Calculated properties

G0W0@ωB97X-D3(BJ)//ωB97X-D3(BJ) run on gaseous RuMe(CO), name: carbonyl(methyl)ruthenium (remark: not checked against measurements) finished: electron binding energy of occupied level 13, numbered downward from the highest with degenerate levels taken together = 21.5 eV, electron binding energy of occupied level 14, numbered downward from the highest with degenerate levels taken together = 33.4 eV
B3LYP-D4/C-PCM run on first transition state (TS1) for breaking the Si-N bond of the Si3N4 model cluster Si(NHSiH3)(NH2)2-NH2 with H2F3⁻(aq), 3 further explicit waters, etchant at 1 mol/L, associative path; at this point: Si-F forms finished: Si–N_LG distance (LG: leaving group) = 1.723 angstrom, magnitude of the imaginary vibrational frequency = 115 1/cm, Si···F distance for the bond being formed = 2.365 angstrom, forming bond–leaving group bond angle = 178 °
rev-vdW-DF2 run on SiO2(101) (α-cristobalite, 4.9 single silanols/nm²), band of the Si-O stretch of O bonded to Hf and Si (mixed with the Hf-O stretch of O bonded to Hf and Si; one mode per cell) at the reacting site before the step O-Hf(OMe)3* + H2S → O-Hf(OMe)2(SH)* + MeOH (earlier: Hf(OMe)4 monomer binds at O-H and loses OMe as MeOH), 1.6 nm² surface cell finished: ⟨d⟩ of the stretching bonds = 1.616 angstrom
HSE06 run on zincblende GeSi, Ga–vacancy defect pair (Ga_Si–V_Si), an ordered alloy, charge 0, spin 1/2, about C1 symmetry, nucleus: Ga with 4 Ge at 2.42 to 2.56 Å, part of the defect, 4.38 Å from the atom with the most spin (remark: rough, as it's sensitive to the k-mesh; the isotropic part lacks core polarization) finished: gallium-69 hyperfine parameter along the principal axis of weakest coupling = -5.24 MHz, intermediate-magnitude principal value of the ⁶⁹Ga hyperfine tensor = -9.99 MHz, ⁶⁹Ga principal hyperfine coupling constant (largest in magnitude) = -12.4 MHz
RPBE-D3//r2SCAN+rVV10 run on Cl2 adsorbed on bare bixbyite In2O3(111), coverage 0.56 per nm², intact (remark: not checked against measurements; at best metastable, as a reacted form is lower in r2SCAN+rVV10) finished: energy of adsorption, negative when adsorption is favorable = -0.48 eV
ωB97X-D3(BJ) run on first-order saddle point of the gas-phase ligand-exchange reaction RhF6 + SiH3N(CH3)2 -> Rh(N(CH3)2)F5 + SiH3F, quartet pathway finished: magnitude of the imaginary vibrational frequency = 172 1/cm, Hirshfeld fragment charge (first reactant) = -0.31 e, spin density summed over the first reactant's atoms = 2.01
binary-encounter-Bethe (BEB) theory on G0W0 levels//ωB97X-D3(BJ) run on gaseous WF5(NiPr2), name: (diisopropylamido)pentafluorotungsten (remark: not checked against measurements) finished: k_iz (Maxwellian, T_e = 2 eV) = 2.4e-16 m³/s, k_iz (Maxwellian, T_e = 3 eV) = 2.7e-15 m³/s, k_iz (Maxwellian, T_e = 5 eV) = 2.4e-14 m³/s, k_iz (Maxwellian, T_e = 10 eV) = 1.5e-13 m³/s
harmonic transition-state theory on rev-vdW-DF2 run on H2O* → OH* + H* on Ru(10-15) at a TMM precoverage of 2.2 nm⁻², 1.35 nm² cell, tmm: trimethylenemethane (remark: this method missed its lab check on clean surfaces' barriers; the layer has a lower arrangement that the search missed; counts from the reactant's rearranged layer; the search may have missed a lower arrangement of the layer; any barrier to entering the layer is left out) finished: base-10 logarithm of the reaction probability per incident gas molecule at 300 °C, if not blocked by the layer = -1.9